V₄GaS₈ (F4̄3m, cubic), (0 0 1) slab, 4.9 Å thick film
functional: GGA-PBEsol
total magnetic moment per atom: 0.23 μB per atom

Cr₄O₄Br₃Cl, freestanding sheet
functional: GGA-PBEsol
total magnetic moment per atom: 1.00 μB per atom

FeNi (P6̄m2, hexagonal), (112̄0) slab, 7.6 Å thick film
functional: vdW-DF-C09
total magnetic moment per atom: 1.70 μB per atom

B20 MnSi, (0 0 1) slab, 4.5 Å thick film
functional: GGA-PBE
total magnetic moment per atom: 1.12 μB per atom

MnSe₂ (Pa3̄, cubic)
functional: DFT-LDA
remark: not the ground state
total magnetic moment per atom: 0.34 μB per atom
experiment: MnSe2 (P-3m1): saturation moment per atom 1.3 μB (monolayer, film, approximate, MBE-grown on GaSe-seeded GaAs)

NiCu₂, slab model of the (010) surface, around 7 angstroms thick, outermost copper swapped out for silver
functional: GGA-PBEsol
total magnetic moment per atom: 0.00 μB per atom

L12 Ni3Mn (Pm-3m), (111) surface, 6.1 Å film
functional: GGA-PBE
total magnetic moment per atom: 1.32 μB per atom

Au, (111) film, about 9 Å thick, with Mo for the outermost Au
functional: GGA-PBEsol
total magnetic moment per atom: 0.00 μB per atom

tetragonal FeTe (P4/nmm), sheet, 4 layers
functional: optB88-vdW
total magnetic moment per atom: 1.03 μB per atom

PtCoO₂ (R3̄m, rhombohedral), (112̄0) slab, 8.4 Å thick film
functional: GGA-PBEsol
total magnetic moment per atom: 0.14 μB per atom

FeB₄ (Pnnm, orthorhombic), (0 1 0) slab, 13.2 Å thick film
functional: DFT-LDA
total magnetic moment per atom: 0.02 μB per atom

MnNiAlSi (F4̄3m, cubic), (1 1 0) slab, 6.0 Å thick film
functional: GGA-PBE
remark: doubtful
total magnetic moment per atom: 0.50 μB per atom

Ti₃Cr₂N₅ (C2/m, monoclinic)
functional: r²SCAN
total magnetic moment per atom: 0.38 μB per atom

MnCoPdNi (Pmm2, orthorhombic)
functional: GGA-PBE
total magnetic moment per atom: 1.57 μB per atom

MnHgTe₂ (R3m, rhombohedral), (112̄0) slab, 9.1 Å thick film
functional: GGA-PBE
remark: not the ground state
total magnetic moment per atom: 1.25 μB per atom

RuCo₂ (P3̄m1, trigonal)
functional: GGA-PBE
remark: not the ground state
total magnetic moment per atom: 0.91 μB per atom

gamma-Ni
functional: PW91
total magnetic moment per atom: 0.60 μB per atom
experiment: saturation moment per atom 0.6 μB (bulk value)

Ti₂FeCo₂Ga (Cmcm, orthorhombic)
functional: DFT-LDA
total magnetic moment per atom: 0.32 μB per atom

MnFePdSi (F4̄3m, cubic), (1 1 0) slab, 4.1 Å thick film
functional: GGA-PBEsol
total magnetic moment per atom: 1.28 μB per atom

CoNi₄Al₅ (Cmmm, orthorhombic)
functional: GGA-PBEsol
total magnetic moment per atom: 0.03 μB per atom

Fe₂CoNi (Pmmm, orthorhombic)
functional: GGA-PBE
total magnetic moment per atom: 1.86 μB per atom

Mn₃Sn (P6₃/mmc, hexagonal), (0001) slab, 4.3 Å thick film
functional: GGA-PBE
total magnetic moment per atom: 2.53 μB per atom

Co₃Ge₂ (P6̄m2, hexagonal)
functional: DFT-LDA
total magnetic moment per atom: 0.44 μB per atom

KFe₂As₂ (I4/mmm, tetragonal), (1 0 1) slab, 7.2 Å thick film
functional: DFT-LDA
total magnetic moment per atom: 0.60 μB per atom

FeAg3 (Pm-3m)
functional: DFT-LDA
remark: not the ground state
total magnetic moment per atom: 0.74 μB per atom

Cr2TaNbO8 (C222)
functional: r²SCAN
total magnetic moment per atom: 0.50 μB per atom

MnFeCo₂ (Immm, orthorhombic)
functional: GGA-PBE
total magnetic moment per atom: 2.22 μB per atom

Mn₂CoNiP₂ (P2₁/m, monoclinic)
functional: revPBE
total magnetic moment per atom: 0.87 μB per atom

HfWC, (11-20) film, about 8 Å thick, with V for the outermost Hf
functional: GGA-PBE
remark: doubtful
total magnetic moment per atom: 0.13 μB per atom

EuZn₂PAs (P3m1, trigonal)
functional: GGA-PBEsol
total magnetic moment per atom: 1.40 μB per atom

Ni2In-type MnNiGe, (112̄0) slab, 8.2 Å thick film
functional: GGA-PBE
total magnetic moment per atom: 1.10 μB per atom

Ba2TiMnSb4 (I-4m2), (100) surface, 8.9 Å film
functional: GGA-PBE
remark: doubtful
total magnetic moment per atom: 0.34 μB per atom